In the lab, unstrained BeS (F-43m) shows a band gap of 5.5 eV.
Task: estimate the HSE06 result for zincblende beryllium monosulfide (-2% uniaxial strain along [001]).
Answer: theoretical energy gap 3.9 eV

Task: estimate the r2SCAN+D4 result for RbMg4Sb3 (space group R-3m).
Answer: theoretical energy gap 0.9 eV